Computed values

GaAlTe2 (P21) was studied in r²SCANh, where its calculated band gap equals 2.4 eV. Measurements on SnS2 (berndtite, P-3m1) find a band gap of 2.1 eV. SnS2 (P63/mmc) was studied in r²SCAN+rVV10, where its calculated band gap equals 0.4 eV. PdGeS3 (Pbam) was studied in hybrid DFT (HSE06), where its calculated band gap equals 2.4 eV. Within DFT (r2SCAN), Zn3In (P-3) (non-spin-polarized) is found to have a calculated band gap of 0.0 eV. Within hybrid DFT (HSE06), HoCu2O4 (C2/c) (remark: 4f levels left out) is found to have a calculated band gap of 1.8 eV. Within r²SCAN+rVV10, Cd2BiBr (Pna21) is found to have a calculated band gap of 0.4 eV. In experiments on TiO2 (phase not stated), the band gap is 3.2 eV. TiO2 (Pnma) was studied in hybrid DFT (HSE06), where its calculated band gap equals 4.8 eV. Within hybrid DFT (HSE06), Y2Re2O7 (Fd-3m) is found to have a calculated band gap of 2.4 eV. La3InO6 (Cmc21) was studied in hybrid DFT (HSE06), where its calculated band gap equals 4.3 eV. BaCaRe2O6 (P42/nmc) was studied in hybrid DFT (HSE06), where its calculated band gap equals 2.5 eV. Rb2NiSe3 (P-1) was studied in DFT (r2SCAN), where its calculated band gap equals 0.7 eV. Within DFT (r2SCAN), Ta6GeBi (I4/mmm) is found to have a calculated band gap of 0.0 eV.